Simulation summary

LiNiAl<sub>2</sub> (Fm-3m) by r²SCAN (remark: without LO-TO splitting) => highest zone-center phonon frequency 504 cm⁻¹
Ba<sub>3</sub>Pb<sub>3</sub>Ta<sub>4</sub>S<sub>16</sub> (C2/m) by GGA-PBEsol => calculated band gap 1.7 eV
Be<sub>12</sub>V (I4/mmm) by LDA => density of states within about 0.4 eV of the Fermi level 0.240 states/eV per atom, largest spin moment on one atom 0.000 μB
MgSnAs2 (R3m), -1.5% uniaxial strain along [0001] by LDA => calculated band gap 0.0 eV